Computed values

Compound; Space group; System; Functional; Formation enthalpy [eV/atom]
orthorhombic KLu2F7; Cmmm; -; r²SCAN+rVV10; -4.15
cubic SrNbO3; Im-3; -; r2SCAN; -3.09
hexagonal LaBeSi; P-6m2; -; r2SCAN; -0.61
orthorhombic KLaCdAs2; Cmc21; -; r²SCAN+rVV10; -0.94
K5V3F20; P-1; -; r2SCAN; -3.04
tetragonal BaHfV2O8; I-4; -; r2SCAN; -2.93
cubic ordered Nb3Sn0.25Ge0.75; Fm-3; -; r2SCAN; -0.30
hexagonal Li2Si(CN2)3; P63/mcm; -; r2SCAN; -0.39
rhombohedral Ca2CoTaO6; R-3; -; r²SCAN+U; -2.85
monoclinic RbVTeO6; P21; -; r2SCAN; -1.87
monoclinic Nd2ReOs3B4; C2; -; r2SCAN; -0.43
monoclinic BaBiPo2Te; P21/m; NM calculation; r²SCAN+rVV10; -0.91